Simulation summary

Crystal & System & Functional & Result \\
\hline
gaseous BCl2(OPh) & - & PBE0-D3(BJ) & dipole moment 2.17 D; HOMO energy -7.41 eV; calculated HOMO-LUMO gap 6.64 eV; zero-point energy 269.0 kJ/mol; standard entropy at 298 K 402 J/(mol K); harmonic wavenumber of the strongest infrared band 1382 cm-1 \\
gaseous Ni(PF3)4 & name: tetrakis(trifluorophosphine)nickel & ωB97M-V without VV10//ωB97X-D3(BJ) & dipole moment 0.01 D \\